Crystal	Symmetry	Theory	Remark	Result
AlH4Tl	C2/c	PW91	doubtful: it includes the strain energy of another functional's geometry	energy difference ΔE with respect to the I4/mcm phase -16.10 meV/atom
CSi3	R3m	GFN1-xTB (tight binding)	doubtful: it relaxed to a cell whose proportions differ from the given one's by over 8%	volume per atom 16.3 Å3/atom